DFT results

Compound & Symmetry & Method & Result \\
\hline
wurtzite-stannite copper zinc germanium sulfide & Pmn2_1 & AMSET without the carriers' screening of phonons (r2SCAN's bands fitted to HSE06's, with spin-orbit coupling) & AMSET-calculated hole mobility μ_h at 600 K 19 cm²/Vs; AMSET power factor S²σ at optimal hole doping at 600 K 12.4 μW/(cm K²); p-type Seebeck coefficient S (10¹⁹ cm⁻³, 600 K, AMSET) 399 uV/K; maximum p-type thermoelectric figure of merit at 600 K (assumed κ_L) 0.40; AMSET hole mobility along the second-best axis at 600 K 11 cm²/Vs; intrinsic hole–polar-phonon scattering rate at 600 K 93.6 per ps \\
LiCd2InTe4 & I-42m & HSE06+D3 & calculated band gap 2.14 eV \\